Computed values

When C18H18Cl2N2 (P21/c) is calculated with r2SCAN+rVV10, the electron band mass is 4.60 m₀.

We ran r2SCAN+rVV10 on C4H8Cl2GeO2 (C2/c) and found that its electron band mass is 1.30 m₀.

When SrU2S5 (P21/c) is calculated with r2SCAN, the electron band mass is 9.90 m₀.

When Al2S5Sn2 (Pna21) is calculated with r2SCAN, the electron band mass is 0.71 m₀.

We ran r2SCAN+rVV10 on C14H12BrClN2O4 (P21) and found that its electron band mass is 13.00 m₀.

When S6UZr2 (P-31m) is calculated with r2SCAN+rVV10, the electron band mass is 8.60 m₀.

When Br2Cl4K2Nb (C2/m) is calculated with r2SCAN+rVV10, the electron band mass is 2.40 m₀.

When Cs2Ni2PdS4 (Fmmm) is calculated with r2SCAN+rVV10, the electron band mass is 1.20 m₀.

When Cl8Li5Ni (Cmmm) is calculated with r2SCAN+U, the electron band mass is 3.50 m₀.

When Cs4HfSe4 (I-42m) is calculated with r2SCAN+rVV10, the electron band mass is 0.94 m₀.

We ran r2SCAN+rVV10 on CsIn2Sn2Cl7 (Imm2) and found that its electron band mass is 1.30 m₀.

When CsP2Pa (R-3m) is calculated with r2SCAN+rVV10, the electron band mass is 6.30 m₀.